First-principles data

Within DD-RSH-CAM, Ca on C's site in 4H-SiC (space group P63mc) (on the 2b site with 4 Si neighbours at a mean 1.88 Å) (remark: a further charge may be stable; a charge may not be stable) is found to have a minimum stable charge q<sub>min</sub> of -2 e.
Within rev-vdW-DF2, AlH(CH<sub>3</sub>O)(ads) → Al(CH<sub>3</sub>O)(ads) + H(ads) on Al-terminated Al<sub>3</sub>Ta(110) (remark: the saddle is mainly another motion than the bond's breaking) is found to have a length of the breaking Al-H bond in the transition state of 3.21 Å, an imaginary frequency of the transition state (magnitude, rigid slab) of 184 cm-1, a q<sub>Bader</sub>(ads) at the TS of -1.12 e and a zero-point energy correction to the forward activation energy of -0.03 eV.
The band of the bend of GeH bonded to three Ge (the lower in wavenumber of 2 such; one mode per cell) at the reacting site after the step O-H* + Hf(NMe2)4 → O-Hf(NMe2)3* + HNMe2 on OH/H-terminated Ge(100)-(2×1) (one of each per dimer, all OH on the same side of the dimer row) (1.3 nm² cell) was studied in PBEsol (remark: the product may have lower forms), where its wave number (harmonic) equals 506 cm-1.
Within ωB97M-V//ωB97X-D3(BJ), the gas-phase dissociative electron attachment e⁻ + CuH(acac) → Cu(acac)⁻ + H (acac: acetylacetonato) (remark: not checked against measurements; the double hybrid and the other functionals disagree) is found to have a thermodynamic energy threshold E<sub>thr</sub> at 0 K of 1.57 eV.
the reaction Ru(dmpd)2(g) + 7 N2H4(g) → Ru(s) + 14 HCN(g) + 18 H2(g) (dmpd: 2,4-dimethylpentadienyl) was studied in ωB97M-V with measured sublimation enthalpies (remark: this method missed its lab check), where its Δ<sub>r</sub>H(298 K) equals 12.32 eV.
Within r2SCAN+rVV10, acetic acid adsorbed on hydroxylated bixbyite In2O3(111), with 3.4 bridging OH per nm² (coverage 0.56 per nm², reacted: split into C2H3O2 (on In) and H (on O), 1 O-H bond opened) (remark: not checked against measurements; other products may be lower) is found to have a reactive adsorption energy from the gas (negative if exothermic) of -1.94 eV.
Within r2SCAN+rVV10, one H2O molecule on free-standing monolayer 1H-MoS2 with two S vacancies, one in each face and as close as they can be (dissociated and chemisorbed) (remark: one such state, which may not be the lowest) is found to have a max. atomic displacement (sheet) of 0.15 Å and a net spin magnetic moment μ<sub>s</sub> of 2 Bohr magnetons.
Within ωB97X-D3(BJ), gaseous MoMe(CO)⁺ (quintet, cation of: carbonyl(methyl)molybdenum) is found to have a shortest distance from the central molybdenum atom to a ligand carbon atom of 2.064 Å, a longest Mo(center)–C(ligand) distance of 2.135 Å and an angle subtended at Mo by two C atoms of 94 deg.